formula & symmetry & case & theory & result \\
\hline
Sr2PbO4-type Cd₂SnO₄ & - & (010) face, 14.9 Å thick film & DFT-PBEsol & surface energy 1.0 J/m² \\
K₂MnS₂ & Ibam & Br replacing S (BrS), Br doping level: 12.5% & DFT-PBEsol & total spin moment per cell 19 μB; maximum local spin moment 4.099 μB \\